Task: estimate the DFT (r2SCAN) result for the MgYPt4Al2 (11-20) surface in R-3m, no. 166 (10.7 Å film).
Answer: surface energy γ 1.47 J m⁻²

Task: estimate the HISS result for the TiMoSi (001) surface in Pnma, no. 62 (8.0 Å film) (remark: doubtful: it includes the strain energy of another functional's geometry).
Answer: surface energy γ 2.82 J m⁻²

Task: estimate the DFT (PBEsol) result for the (110) surface of AgCu2 in I4/mmm (9.6 Å film).
Answer: surface energy γ 1.42 J m⁻²

Task: estimate the PET-OMAD-S (machine-learned potential) result for a (010) slab of indium sulphide (In2S3) in Fddd, no. 70 (8.0 Å film).
Answer: surface energy γ 0.32 J m⁻²

Q: What does hybrid DFT (HSE06) give for the Y2FeGa6 (111) surface in Fm-3m, no. 225 (14.8 Å film) (remark: doubtful: it includes the strain energy of another functional's geometry)?
A: The surface energy γ is 0.93 J m⁻².

Task: estimate the LDA+SOC result for the Ru2CoCuAl4 (110) surface in P4mm, no. 99 (4.2 Å film) (remark: doubtful: it includes the strain energy of another functional's geometry).
Answer: surface energy γ 2.34 J m⁻²

Q: What does hybrid DFT (HSE06) give for a (100) slab of silver metagermanate (Ag2GeO3) in Cmc2_1, no. 36 (9.7 Å film)?
A: The surface energy γ is 0.29 J m⁻².

Q: What does HSEsol give for the (11-20) surface of Sc6BiO12 in R-3 (9.4 Å film) (remark: doubtful: it includes the strain energy of another functional's geometry)?
A: The surface energy γ is 1.35 J m⁻².

Task: estimate the DFT (r2SCAN) result for the (11-20) surface of Sc2TeS in P63/mmc (9.5 Å film).
Answer: surface energy γ 0.95 J m⁻²

Q: What does PBEsol+D3(BJ) give for the Ga3NP2 (100) surface in I-4m2, no. 119 (5.5 Å film)?
A: The surface energy γ is 1.30 J m⁻².

Q: What does PET-MAD-S 1.6 (machine-learned potential) give for the Ti3SnC (100) surface in P4/mbm, no. 127 (5.9 Å film) (remark: doubtful)?
A: The surface energy γ is 2.34 J m⁻².

Q: What does DFT (PBEsol) give for the Sr2PdIn2 (010) surface in C2/m, no. 12 (8.8 Å film)?
A: The surface energy γ is 0.75 J m⁻².

Task: estimate the MACE-MPA-0 (machine-learned potential) result for the BaLaPd2P2 (11-20) surface in P-3m1, no. 164 (8.4 Å film).
Answer: surface energy γ 1.00 J m⁻²

Q: What does r2SCAN+D3(BJ) give for the Ga5N2As2Sb (11-20) surface in R3m, no. 160 (7.4 Å film)?
A: The surface energy γ is 0.12 J m⁻².

Task: estimate the DFT (r2SCAN) result for the (001) surface of BaZnSe2 in Pnma (22.8 Å film).
Answer: surface energy γ 0.55 J m⁻²

Task: estimate the DFT (r2SCAN) result for the Ba2PtAs2 (010) surface in C2/m, no. 12 (8.5 Å film).
Answer: surface energy γ 0.75 J m⁻²

Q: What does HISS give for the Ba2TaO4 (001) surface in I4/mmm, no. 139 (13.3 Å film) (remark: doubtful: it includes the strain energy of another functional's geometry)?
A: The surface energy γ is 0.27 J m⁻².

Q: What does DFT (PBEsol) give for the (010) surface of CsNa2H2F in Immm (9.2 Å film)?
A: The surface energy γ is 0.22 J m⁻².

Task: estimate the DFT (PBEsol) result for the CeAl2Ge2 (11-20) surface in P-3m1, no. 164 (6.4 Å film).
Answer: surface energy γ 1.06 J m⁻²

Task: estimate the DFT (r2SCAN) result for the InGaO2 (10-10) surface in R-3m, no. 166 (3.5 Å film).
Answer: surface energy γ 1.17 J m⁻²

Q: What does DFT (PBEsol) give for the MnFe2Ga (100) surface in Immm, no. 71 (8.8 Å film)?
A: The surface energy γ is 2.26 J m⁻².

Q: What does PET-OMat-S (machine-learned potential) give for the IrRhCo2 (100) surface in I-4m2, no. 119 (5.4 Å film)?
A: The surface energy γ is 2.56 J m⁻².

Task: estimate the DFT (PBEsol) result for the (110) surface of ScV2 in I4/mmm (11.2 Å film).
Answer: surface energy γ 2.11 J m⁻²

Task: estimate the DFT (PBEsol) result for the CaScB4 (11-20) surface in P6/mmm, no. 191 (6.3 Å film).
Answer: surface energy γ 2.29 J m⁻²

Task: estimate the DFT (PBEsol) result for the (100) surface of CoNi2 in C2/c (8.0 Å film).
Answer: surface energy γ 2.42 J m⁻²

Task: estimate the hybrid DFT (HSE06) result for the Al3BNP3 (010) surface in Cm, no. 8 (7.0 Å film).
Answer: surface energy γ 0.58 J m⁻²

Q: What does r2SCAN+rVV10 give for the vacancy-ordered double perovskite rubidium hexachlorozirconate (111) surface in Fm-3m, no. 225 (11.7 Å film)?
A: The surface energy γ is 0.15 J m⁻².

Q: What does DFT (PBEsol) give for the Al2BP2As (100) surface in I-4m2, no. 119 (3.6 Å film)?
A: The surface energy γ is 0.68 J m⁻².

Task: estimate the hybrid DFT (HSE06) result for the AuIn8Bi2 (100) surface in C2/m, no. 12 (8.5 Å film) (remark: doubtful: it includes the strain energy of another functional's geometry).
Answer: surface energy γ 0.34 J m⁻²

Task: estimate the vdW-DF2 result for the SrNi2Si2N (100) surface in I4/mmm, no. 139 (9.5 Å film) (remark: doubtful: it includes the strain energy of another functional's geometry).
Answer: surface energy γ 1.17 J m⁻²

Task: estimate the hybrid DFT (HSE06) result for the WPt3 (100) surface in Pmmn, no. 59 (6.8 Å film) (remark: doubtful: it includes the strain energy of another functional's geometry).
Answer: surface energy γ 2.15 J m⁻²

Task: estimate the DFT (r2SCAN) result for the Rb2MgClBr3 (100) surface in Immm, no. 71 (10.0 Å film).
Answer: surface energy γ 0.21 J m⁻²